{"compound": "VZnO3", "space_group": "Cmcm", "method": "r²SCAN+U", "ratio of bulk modulus to shear modulus": 4.47, "vl [km/s]": 6.65, "speed of sound (transverse waves) [km/s]": 2.76, "average sound velocity [km/s]": 3.12, "Debye temperature (ΘD) [K]": 387, "minimum lattice thermal conductivity [W m-1 K-1]": 1.2}
{"compound": "SnBeAg2S4", "space_group": "I-4", "method": "DFT-r2SCAN", "ratio of bulk modulus to shear modulus": 3.29, "vl [km/s]": 4.49, "speed of sound (transverse waves) [km/s]": 2.09, "average sound velocity [km/s]": 2.35, "Debye temperature (ΘD) [K]": 253, "minimum lattice thermal conductivity [W m-1 K-1]": 0.63}
{"compound": "Y4LaAs5", "space_group": "C2/m", "method": "r²SCAN+rVV10", "remark": "metallic, and in good metals electrons carry most of the heat", "ratio of bulk modulus to shear modulus": 1.48, "vl [km/s]": 5.19, "speed of sound (transverse waves) [km/s]": 3.09, "average sound velocity [km/s]": 3.42, "Debye temperature (ΘD) [K]": 347, "minimum lattice thermal conductivity [W m-1 K-1]": 0.73}
{"compound": "Rb2MoS4", "space_group": "Pnma", "method": "r²SCAN+rVV10", "ratio of bulk modulus to shear modulus": 1.78, "vl [km/s]": 3.22, "speed of sound (transverse waves) [km/s]": 1.83, "average sound velocity [km/s]": 2.03, "Debye temperature (ΘD) [K]": 196, "minimum lattice thermal conductivity [W m-1 K-1]": 0.40}
{"compound": "Au3RhMg2", "space_group": "Pm", "method": "DFT-r2SCAN", "remark": "metallic, and in good metals electrons carry most of the heat", "ratio of bulk modulus to shear modulus": 3.85, "vl [km/s]": 3.65, "speed of sound (transverse waves) [km/s]": 1.60, "average sound velocity [km/s]": 1.81, "Debye temperature (ΘD) [K]": 211, "minimum lattice thermal conductivity [W m-1 K-1]": 0.58}
{"compound": "Sn2MgBa3", "space_group": "Ibam", "method": "DFT-r2SCAN", "ratio of bulk modulus to shear modulus": 1.83, "vl [km/s]": 2.90, "speed of sound (transverse waves) [km/s]": 1.63, "average sound velocity [km/s]": 1.81, "Debye temperature (ΘD) [K]": 157, "minimum lattice thermal conductivity [W m-1 K-1]": 0.29}
{"compound": "Ga2ZnCu4Ti", "space_group": "P4/mmm", "method": "DFT-r2SCAN", "remark": "metallic, and in good metals electrons carry most of the heat", "ratio of bulk modulus to shear modulus": 2.57, "vl [km/s]": 5.11, "speed of sound (transverse waves) [km/s]": 2.59, "average sound velocity [km/s]": 2.90, "Debye temperature (ΘD) [K]": 366, "minimum lattice thermal conductivity [W m-1 K-1]": 1.0}
{"compound": "CsTlB2H8", "space_group": "R-3m", "method": "DFT-r2SCAN", "ratio of bulk modulus to shear modulus": 2.23, "vl [km/s]": 2.61, "speed of sound (transverse waves) [km/s]": 1.38, "average sound velocity [km/s]": 1.55, "Debye temperature (ΘD) [K]": 188, "minimum lattice thermal conductivity [W m-1 K-1]": 0.50}
{"compound": "Ga4CuPdMg2", "space_group": "Amm2", "method": "DFT-r2SCAN", "remark": "metallic, and in good metals electrons carry most of the heat", "ratio of bulk modulus to shear modulus": 2.23, "vl [km/s]": 4.79, "speed of sound (transverse waves) [km/s]": 2.54, "average sound velocity [km/s]": 2.84, "Debye temperature (ΘD) [K]": 333, "minimum lattice thermal conductivity [W m-1 K-1]": 0.85}
{"compound": "Cs2V2O6·H2O", "space_group": "Pbcm", "method": "DFT-r2SCAN", "ratio of bulk modulus to shear modulus": 2.45, "vl [km/s]": 3.23, "speed of sound (transverse waves) [km/s]": 1.66, "average sound velocity [km/s]": 1.86, "Debye temperature (ΘD) [K]": 211, "minimum lattice thermal conductivity [W m-1 K-1]": 0.53}
{"compound": "Bi5InLa2", "space_group": "Cmmm", "method": "r²SCAN+rVV10", "remark": "metallic, and in good metals electrons carry most of the heat", "ratio of bulk modulus to shear modulus": 4.04, "vl [km/s]": 2.77, "speed of sound (transverse waves) [km/s]": 1.19, "average sound velocity [km/s]": 1.35, "Debye temperature (ΘD) [K]": 129, "minimum lattice thermal conductivity [W m-1 K-1]": 0.30}
{"compound": "La4Al5Br2", "space_group": "Cmmm", "method": "DFT-r2SCAN", "remark": "metallic, and in good metals electrons carry most of the heat", "ratio of bulk modulus to shear modulus": 1.42, "vl [km/s]": 4.59, "speed of sound (transverse waves) [km/s]": 2.77, "average sound velocity [km/s]": 3.06, "Debye temperature (ΘD) [K]": 300, "minimum lattice thermal conductivity [W m-1 K-1]": 0.61}
{"compound": "ZnSiAsP", "space_group": "I212121", "method": "DFT-r2SCAN", "ratio of bulk modulus to shear modulus": 1.58, "vl [km/s]": 6.17, "speed of sound (transverse waves) [km/s]": 3.62, "average sound velocity [km/s]": 4.01, "Debye temperature (ΘD) [K]": 439, "minimum lattice thermal conductivity [W m-1 K-1]": 1.0}
{"compound": "AlMnNb6", "space_group": "Pm-3", "method": "DFT-r2SCAN", "remark": "metallic, and in good metals electrons carry most of the heat", "ratio of bulk modulus to shear modulus": 1.80, "vl [km/s]": 6.01, "speed of sound (transverse waves) [km/s]": 3.40, "average sound velocity [km/s]": 3.78, "Debye temperature (ΘD) [K]": 435, "minimum lattice thermal conductivity [W m-1 K-1]": 1.1}
{"compound": "Sc3TeSe2", "space_group": "Immm", "method": "DFT-r2SCAN", "remark": "metallic, and in good metals electrons carry most of the heat", "ratio of bulk modulus to shear modulus": 1.99, "vl [km/s]": 5.00, "speed of sound (transverse waves) [km/s]": 2.74, "average sound velocity [km/s]": 3.06, "Debye temperature (ΘD) [K]": 324, "minimum lattice thermal conductivity [W m-1 K-1]": 0.74}
{"compound": "PtRb4Si2O7", "space_group": "P-1", "method": "DFT-r2SCAN", "ratio of bulk modulus to shear modulus": 2.25, "vl [km/s]": 3.67, "speed of sound (transverse waves) [km/s]": 1.94, "average sound velocity [km/s]": 2.17, "Debye temperature (ΘD) [K]": 242, "minimum lattice thermal conductivity [W m-1 K-1]": 0.59}
{"compound": "CrNbHf", "space_group": "Imma", "method": "DFT-r2SCAN", "remark": "metallic, and in good metals electrons carry most of the heat", "ratio of bulk modulus to shear modulus": 2.53, "vl [km/s]": 4.39, "speed of sound (transverse waves) [km/s]": 2.23, "average sound velocity [km/s]": 2.50, "Debye temperature (ΘD) [K]": 284, "minimum lattice thermal conductivity [W m-1 K-1]": 0.72}
{"compound": "CuRh2Y2", "space_group": "Immm", "method": "DFT-r2SCAN", "remark": "metallic, and in good metals electrons carry most of the heat", "ratio of bulk modulus to shear modulus": 3.40, "vl [km/s]": 4.59, "speed of sound (transverse waves) [km/s]": 2.11, "average sound velocity [km/s]": 2.38, "Debye temperature (ΘD) [K]": 264, "minimum lattice thermal conductivity [W m-1 K-1]": 0.68}
{"compound": "lizardite Mg3Si2O9H4", "space_group": "P63cm", "method": "r²SCAN+rVV10", "ratio of bulk modulus to shear modulus": 2.22, "vl [km/s]": 6.93, "speed of sound (transverse waves) [km/s]": 3.68, "average sound velocity [km/s]": 4.11, "Debye temperature (ΘD) [K]": 573, "minimum lattice thermal conductivity [W m-1 K-1]": 1.7, "experiment": "Mg3Si2O9H4 (serpentine): longitudinal speed of sound = 6.63 km/s, transverse speed of sound = 3.74 km/s, Debye temperature = 540 K (from elastic constants)"}
{"compound": "Sn2Co3", "space_group": "R-3m", "method": "DFT-r2SCAN", "remark": "metallic, and in good metals electrons carry most of the heat", "ratio of bulk modulus to shear modulus": 1.85, "vl [km/s]": 4.70, "speed of sound (transverse waves) [km/s]": 2.63, "average sound velocity [km/s]": 2.93, "Debye temperature (ΘD) [K]": 348, "minimum lattice thermal conductivity [W m-1 K-1]": 0.88}
{"compound": "copper monofluorophosphate (CuPO3F)", "space_group": "P-1", "method": "DFT-r2SCAN", "ratio of bulk modulus to shear modulus": 1.96, "vl [km/s]": 4.19, "speed of sound (transverse waves) [km/s]": 2.31, "average sound velocity [km/s]": 2.57, "Debye temperature (ΘD) [K]": 324, "minimum lattice thermal conductivity [W m-1 K-1]": 0.87}
{"compound": "ZnTmCsTe3", "space_group": "Cmcm", "method": "r²SCAN+rVV10", "ratio of bulk modulus to shear modulus": 1.52, "vl [km/s]": 2.74, "speed of sound (transverse waves) [km/s]": 1.62, "average sound velocity [km/s]": 1.80, "Debye temperature (ΘD) [K]": 164, "minimum lattice thermal conductivity [W m-1 K-1]": 0.31}
{"compound": "RbNa2Mn3P4O14Cl", "space_group": "C2/c", "method": "r²SCAN+U", "ratio of bulk modulus to shear modulus": 1.75, "vl [km/s]": 5.67, "speed of sound (transverse waves) [km/s]": 3.23, "average sound velocity [km/s]": 3.59, "Debye temperature (ΘD) [K]": 451, "minimum lattice thermal conductivity [W m-1 K-1]": 1.2}
{"compound": "SnGaCu6", "space_group": "P-6m2", "method": "DFT-r2SCAN", "remark": "metallic, and in good metals electrons carry most of the heat", "ratio of bulk modulus to shear modulus": 2.75, "vl [km/s]": 4.73, "speed of sound (transverse waves) [km/s]": 2.34, "average sound velocity [km/s]": 2.63, "Debye temperature (ΘD) [K]": 332, "minimum lattice thermal conductivity [W m-1 K-1]": 0.94}
{"compound": "AlAuSe2", "space_group": "Ibam", "method": "r²SCAN+rVV10", "ratio of bulk modulus to shear modulus": 1.71, "vl [km/s]": 2.77, "speed of sound (transverse waves) [km/s]": 1.59, "average sound velocity [km/s]": 1.77, "Debye temperature (ΘD) [K]": 182, "minimum lattice thermal conductivity [W m-1 K-1]": 0.40}
{"compound": "cesium hexafluororhenate(IV) (Cs2ReF6)", "space_group": "P-3m1", "method": "DFT-r2SCAN", "ratio of bulk modulus to shear modulus": 2.11, "vl [km/s]": 2.76, "speed of sound (transverse waves) [km/s]": 1.49, "average sound velocity [km/s]": 1.66, "Debye temperature (ΘD) [K]": 185, "minimum lattice thermal conductivity [W m-1 K-1]": 0.45}
{"compound": "Ga3ZnSr", "space_group": "I-4m2", "method": "DFT-r2SCAN", "remark": "metallic, and in good metals electrons carry most of the heat", "ratio of bulk modulus to shear modulus": 1.50, "vl [km/s]": 4.36, "speed of sound (transverse waves) [km/s]": 2.59, "average sound velocity [km/s]": 2.87, "Debye temperature (ΘD) [K]": 313, "minimum lattice thermal conductivity [W m-1 K-1]": 0.71}
{"compound": "IrNiB", "space_group": "Fdd2", "method": "DFT-r2SCAN", "remark": "metallic, and in good metals electrons carry most of the heat", "ratio of bulk modulus to shear modulus": 3.15, "vl [km/s]": 5.07, "speed of sound (transverse waves) [km/s]": 2.39, "average sound velocity [km/s]": 2.69, "Debye temperature (ΘD) [K]": 359, "minimum lattice thermal conductivity [W m-1 K-1]": 1.1}
{"compound": "Ag6SrAs2", "space_group": "P4/mmm", "method": "DFT-r2SCAN", "remark": "metallic, and in good metals electrons carry most of the heat", "ratio of bulk modulus to shear modulus": 3.19, "vl [km/s]": 3.57, "speed of sound (transverse waves) [km/s]": 1.68, "average sound velocity [km/s]": 1.89, "Debye temperature (ΘD) [K]": 207, "minimum lattice thermal conductivity [W m-1 K-1]": 0.52}
{"compound": "AgMgSc2", "space_group": "P4/mmm", "method": "DFT-r2SCAN", "remark": "metallic, and in good metals electrons carry most of the heat", "ratio of bulk modulus to shear modulus": 1.89, "vl [km/s]": 5.06, "speed of sound (transverse waves) [km/s]": 2.81, "average sound velocity [km/s]": 3.13, "Debye temperature (ΘD) [K]": 336, "minimum lattice thermal conductivity [W m-1 K-1]": 0.77}
{"compound": "RhTi3", "space_group": "Immm", "method": "DFT-r2SCAN", "remark": "metallic, and in good metals electrons carry most of the heat", "ratio of bulk modulus to shear modulus": 2.20, "vl [km/s]": 6.11, "speed of sound (transverse waves) [km/s]": 3.25, "average sound velocity [km/s]": 3.64, "Debye temperature (ΘD) [K]": 433, "minimum lattice thermal conductivity [W m-1 K-1]": 1.1}
{"compound": "InRhLa4Ge4", "space_group": "C2/m", "method": "DFT-r2SCAN", "remark": "metallic, and in good metals electrons carry most of the heat", "ratio of bulk modulus to shear modulus": 2.00, "vl [km/s]": 4.06, "speed of sound (transverse waves) [km/s]": 2.22, "average sound velocity [km/s]": 2.48, "Debye temperature (ΘD) [K]": 253, "minimum lattice thermal conductivity [W m-1 K-1]": 0.56}